Simulation summary

[r2SCAN+D3(BJ)] Na2YScS4 [P2/m] (remark: doubtful: it includes the strain energy of another functional's geometry): E_form = -2.2 eV per atom
[HSE06 hybrid DFT] ZrTiAs [I4/mmm], pressurized to 10 GPa: density of states N(E) averaged over approximately EF ± 0.2 eV = 0.350 states/eV per atom
[HSE06 hybrid DFT] Ru2GeZn [P4/mmm]: B0 = 209 GPa
[PET-MAD-S 1.6 (machine-learned potential)] ordered Hf0.2Zr0.8 [Immm], ε_biax = +2% in the (010) plane: lowest zone-center optical phonon frequency (negative if imaginary) = 71.81 cm^-1
[HISS+SOC] AgIn3P2Te2 [P-4m2]: calculated E_gap = 1.0 eV
[r2SCAN+D3(BJ)-ATM] lithium triniobate [Cm]: one-third of the trace of the high-frequency dielectric tensor = 4.519, static refractive index n(0) averaged over directions = 2.126
[r2SCAN meta-GGA] MnIr2 [Cmmm]: atomic volume = 14 A^3/atom
[HSE06 hybrid DFT] Pb2CdSSe2 [Imm2]: calculated min. direct gap = 1.660 eV
[HSE06 hybrid DFT] Ni2AuSn [Fm-3m]: density of states N(E) averaged over approximately EF ± 0.2 eV = 0.356 states/eV per atom, mean magnitude of the group velocity on the Fermi surface = 10.04 10⁵ m/s, VRH shear modulus G = 32.79 GPa, Hill Young's modulus EH = 92.26 GPa, C11 = 178.9 GPa, C12 = 158.5 GPa
[r2SCAN+SOC] Ca2AuGa3 [Cm]: density of states N(E) averaged over approximately EF ± 0.2 eV = 0.395 states/eV per atom
[MACE-MPA-0 (machine-learned potential)] Sr2AgCuO4 [C2/m]: lowest zone-center optical phonon frequency (negative if imaginary) = 32.47 cm^-1
[HSE06 hybrid DFT] Nb4CN2 [I-4m2]: E_form = -1.0 eV per atom
[r2SCAN+D3(BJ)] YFI2 [P63/mmc], +1.5% biaxial strain in the (11-20) plane: atomic volume = 29 A^3/atom
[r2SCAN meta-GGA] KRbNaInF6 [F-43m]: calculated E_gap = 6.4 eV
[SCAN+rVV10] La2Y2TeSe3At4 [Cm]: E_form = -1.8 eV per atom
[r2SCAN+D3(BJ)] 1T-VSe2 [P-3m1], -0.8% biaxial strain in the (0001) plane: lattice parameter along the a axis = 3.374 angstrom, c lattice constant = 6.124 angstrom, theoretical density = 5.746 g/cm^3, avg. NN distance rNN = 2.484 angstrom, minimum distance from Se to its nearest neighbors = 2.484 angstrom, maximum distance from Se to its first-shell neighbors = 2.484 angstrom; vs experiment: unstrained VSe2 (CdI2 type, P-3m1): a = 3.353, c = 6.101 Å
[PET-MAD-S 1.6 (machine-learned potential)] SnHgBe2Te4 [P3m1]: lowest zone-center optical phonon frequency (negative if imaginary) = 16.26 cm^-1
[r2SCAN meta-GGA] ordered Sc0.6Ga0.4N [C2/m]: E_form = -1.3 eV per atom
[HSEsol] MgAuPtAl [F-43m], using the MgRhPtAl cell parameters: calculated E_gap = 0.0 eV
[PET-OMAD-S (machine-learned potential)] AlB2-type vanadium diboride: E_form = -0.8 eV per atom; vs experiment: formation enthalpy = -203.9 kJ/mol, or -0.7044 eV/atom (hexagonal)
[DFT-LDA] Sc6Ga2N [Fm-3m]: density of states N(E) averaged over approximately EF ± 0.2 eV = 0.844 states/eV per atom
[HSE06 hybrid DFT] Co2FeGa [P4/mmm], on the lattice of Co2FeAl: density of states N(E) averaged over approximately EF ± 0.2 eV = 0.277 states/eV per atom, near-EF spin polarization = -21.79 %, maximum spin magnetic moment on a single atom = 3.179 μB
[PET-OMAD-S (machine-learned potential)] Al4PAs2Sb [P-4m2] (remark: without LO-TO splitting): highest Γ-point phonon frequency = 411 cm^-1
[r2SCAN meta-GGA] Sn2SeS3 [R-3m], +2.4% biaxial strain in the (0001) plane, other dimensions held (remark: doubtful): one-third of the trace of the high-frequency dielectric tensor = 6.761, static refractive index n(0) averaged over directions = 2.600